First-principles data

[r2SCAN on HSE06 geometries] diamond cubic Si (Fd-3m), interstitial Zr, charge +1, spin 3/2, about Td symmetry, nucleus: Si with 4 Si at 2.35 to 2.36 Å, 8.06 Å from the atom with the most spin, mean of 24 alike: N↑ − N↓ in the atom's Voronoi cell = 0.005 electrons
[HSE] 4H-SiC (#186), P_Si–Vac_Si center, 4H polytype, charge -1, spin 1, on the hexagonal site of Si and the quasi-cubic site of Si, about Cs symmetry, nucleus: Si with 4 C at 1.83 to 1.90 Å, 1.83 Å from the atom with the most spin, mean of 2 alike: N↑ − N↓ in the atom's Voronoi cell = 0.005 electrons, s-orbital spin population in the atom's PAW sphere = -0.003 electrons, l = 1 component of the spin population in the atom's PAW sphere = -0.006 electrons, Nd↑ − Nd↓ in the atom's PAW sphere = 0.009 electrons
[r2SCAN on HSE06 geometries] monoclinic HfO2 (P21/c), interstitial H next to interstitial N, charge -1, spin 1/2, about C1 symmetry, nucleus: Hf with 7 O at 2.12 to 2.30 Å, 1 N at 2.21 Å and 1 H at 2.45 Å, 2.21 Å from the atom with the most spin (remark: this charge is never the stable one): N↑ − N↓ in the atom's Voronoi cell = -0.010 electrons